Calculated properties

[PBEsol] a single Zn adatom on Hf(0001): shortest distance to an Hf atom at the transition state of the lowest-barrier hop = 2.71 Å, saddle-point height over the outermost atom of the clean surface, lowest-energy hopping path = 2.09 Å, absolute value of the Hirshfeld-projected spin moment on the adatom, easiest-hop TS = 0.00 Bohr magnetons